TiV2 (space group I4/mmm) by r2SCAN+D3(BJ)-ATM -> average DOS within approximately ±0.2 eV of the Fermi level 1.415 states/eV per atom, Fermi velocity averaged over the Fermi surface 2.869 10⁵ m/s